{"compound": "Mg3 Zr4", "space_group": "#176", "system": "(0001) surface, 12.4 Å thick film", "method": "PBEsol", "density of states within about 0.2 eV of the Fermi level [states/eV per atom]": 1.054}
{"compound": "Cu8 Fe1", "space_group": "#139", "system": "(110) surface, 10.7 Å thick film", "method": "r²SCAN+rVV10", "remark": "not the ground state", "density of states within about 0.2 eV of the Fermi level [states/eV per atom]": 0.477, "spin polarisation near the Fermi level [%]": -42.55, "largest spin moment on one atom [μB]": 3.109}
{"compound": "Ti5WZn2", "space_group": "I4/mmm", "system": "(100) surface, 11.3 Å film", "method": "HSE06", "density of states within about 0.2 eV of the Fermi level [states/eV per atom]": 0.838}
{"compound": "Ag1 Al1", "system": "(100)-oriented film, around 9 Å thick, {110} surface in the parent cubic setting", "method": "HSE06", "density of states within about 0.2 eV of the Fermi level [states/eV per atom]": 0.320}
{"compound": "Au2Ga5", "system": "(001) film, about 10 Å thick (on the ordered crystal's own axes), with Cu for the outermost Au", "method": "HISS", "remark": "doubtful", "density of states within about 0.2 eV of the Fermi level [states/eV per atom]": 0.218}
{"compound": "Ge3 Hf1 Pd3 Sc2", "space_group": "#38", "system": "(010) surface, 5.8 Å thick film", "method": "r²SCAN", "density of states within about 0.2 eV of the Fermi level [states/eV per atom]": 0.583}
{"compound": "Ag5 Cu4", "space_group": "#42", "system": "(010) surface, 11.8 Å thick film", "method": "r²SCAN", "density of states within about 0.2 eV of the Fermi level [states/eV per atom]": 0.310}
{"compound": "Fe1 Ir2 Ti3", "space_group": "#123", "method": "r²SCAN+rVV10", "density of states within about 0.2 eV of the Fermi level [states/eV per atom]": 0.649}